Simulation summary

| Formula | Space group | Case | Method | Remark | Result |
|---|---|---|---|---|---|
| Ir₂SnTi₂ | P4/mbm, no. 127 | - | r2SCAN+SOC | - | DOS within ~0.4 eV of E_F 0.399 states/eV per atom |
| InNb₃Ru₄ | R3̄m, no. 166 | Co_{Ru} center (next to 1 In, 7 Nb and 6 Ru), 1 out of 16 | optB88-vdW | - | DOS within ~0.4 eV of E_F 0.779 states/eV per atom |
| AgInZn₄ | F4̄3m, no. 216 | Ga_{Zn} center, 1 out of 16 | HSE06 hybrid DFT | doubtful | DOS within ~0.4 eV of E_F 0.260 states/eV per atom |
| C₅Hf₆ | R3̄m, no. 166 | Nb_{Hf} center (site 2 of 3), 1 out of 18 | rMS-RPBEl | - | DOS within ~0.4 eV of E_F 0.369 states/eV per atom |
| Bi₂CaP₂Pt₇ | I4/mmm, no. 139 | Cu_{Pt} center (12-fold site), 1 out of 14 | HSEsol | - | DOS within ~0.4 eV of E_F 0.289 states/eV per atom |
| Al₅Sc₆Zn | Cmmm, no. 65 | V_{Al}⁰ center (site 3 of 3), 36-atom supercell | r2SCAN meta-GGA | - | DOS within ~0.4 eV of E_F 0.551 states/eV per atom |
| CHfNbS | P6̄m2, no. 187 | - | OFR2 | - | DOS within ~0.4 eV of E_F 0.349 states/eV per atom |
| La2AuGe | P4/mmm | - | r2SCAN-L | - | DOS within ~0.4 eV of E_F 0.836 states/eV per atom |
| IrIn6 | P4/mmm | - | r2SCAN+SOC | - | DOS within ~0.4 eV of E_F 0.436 states/eV per atom |
| S₂Ta | R3̄m, no. 166 | Ge_{S} center (site 1 of 2), 6.25% Ge doping | r2SCAN+rVV10 | - | DOS within ~0.4 eV of E_F 0.437 states/eV per atom |
| Cu₂LaO₄ | I4₁/a, no. 88 | Cd_{Cu} center, 1 out of 8 | r2SCAN meta-GGA | doubtful: the cells may differ in a second way, such as a distortion that only some of them made, so their differences needn't come from the stated change | DOS within ~0.4 eV of E_F 0.112 states/eV per atom; spin polarisation near the Fermi level 50.38 %; maximum atom-resolved spin moment 0.585 μ_B |
| Mg4La3 | I4/mmm | - | MGGAC | - | DOS within ~0.4 eV of E_F 0.940 states/eV per atom |
| Al₂Pd | Pnma, no. 62 | Ga_{Al} center (10-fold site), 1 out of 16 | HSE06 hybrid DFT | - | DOS within ~0.4 eV of E_F 0.171 states/eV per atom |
| Ba₂PdSr | Immm, no. 71 | Cd_{Pd} center, 20% Cd doping | r2SCAN+SOC | - | DOS within ~0.4 eV of E_F 0.915 states/eV per atom |
| Al₃AuLa₃ | C2/m, no. 12 | - | r2SCAN meta-GGA | - | DOS within ~0.4 eV of E_F 0.597 states/eV per atom |
| BaCu₂Mg | P6₃/mmc, no. 194 | Ag_{Cu} center, 1 out of 16 | N12 | - | DOS within ~0.4 eV of E_F 0.521 states/eV per atom |
| rock-salt CdSe | - | Na_{Cd} center, 1 out of 16 | DFT (PBEsol) | - | DOS within ~0.4 eV of E_F 0.416 states/eV per atom |
| In3AlAsSb3 | P3m1 | - | TM | - | DOS within ~0.4 eV of E_F 0.059 states/eV per atom |
| Nb₂O₈TaV | Imm2, no. 44 | - | r2SCAN meta-GGA | not the ground state | DOS within ~0.4 eV of E_F 0.302 states/eV per atom; spin polarisation near the Fermi level 75.13 %; maximum atom-resolved spin moment 2.002 μ_B |
| Hf₅Rh₄Zn | P4/mmm, no. 123 | - | r2SCAN+D3(BJ)+SOC | - | DOS within ~0.4 eV of E_F 0.695 states/eV per atom |
| CaMg₄Rh | Pmma, no. 51 | Oᵢ⁰ center, 48-atom supercell | HSE06 hybrid DFT | - | DOS within ~0.4 eV of E_F 0.421 states/eV per atom |
| AgMoNb₂Ru₄ | P4/mmm, no. 123 | Ru_{Ag}⁰ center, 32-atom supercell | r2SCAN meta-GGA | - | DOS within ~0.4 eV of E_F 0.881 states/eV per atom |
| TaNbMo6 | P4/mmm | neutral Nb-on-Ta antisite, 32-atom cell | DFT-LDA | - | DOS within ~0.4 eV of E_F 0.539 states/eV per atom |
| NiTa₃ | Pm3̄n, no. 223 | - | WC | - | DOS within ~0.4 eV of E_F 1.027 states/eV per atom |
| MoNi₃Pt₃ | P6₃/m, no. 176 | - | r2SCAN meta-GGA | - | DOS within ~0.4 eV of E_F 0.939 states/eV per atom |
| AsFeTa | P6̄2m, no. 189 | - | MGGAC | - | DOS within ~0.4 eV of E_F 0.611 states/eV per atom; spin polarisation near the Fermi level -10.16 %; maximum atom-resolved spin moment 1.920 μ_B |
| Ge₂Ru₇Si₅ | P4/mmm, no. 123 | Al_{Si} center (site 2 of 3), 20% Al doping | DFT-LDA | - | DOS within ~0.4 eV of E_F 0.230 states/eV per atom |
| YRh2As2 | P4/nmm | neutral Rh vacancy (5-fold site), 30-atom cell | DFT (PBEsol) | - | DOS within ~0.4 eV of E_F 0.525 states/eV per atom |
| Si₃Y₅ | P6₃/mcm, no. 193 | Zr_{Y} center (8-fold site), 1 out of 20 | r2SCAN meta-GGA | - | DOS within ~0.4 eV of E_F 0.605 states/eV per atom |
| Ag₂Ba₄Pt | P1̄, no. 2 | - | r2SCAN+D3(BJ) | - | DOS within ~0.4 eV of E_F 0.594 states/eV per atom |
| Sb₅Ti₁₁ | C2, no. 5 | Bᵢ⁰ center, 32-atom supercell | HSE06 hybrid DFT | - | DOS within ~0.4 eV of E_F 0.601 states/eV per atom |
| NbRu₆Ta₂Ti₃ | I4mm, no. 107 | - | r2SCAN-L | - | DOS within ~0.4 eV of E_F 1.113 states/eV per atom |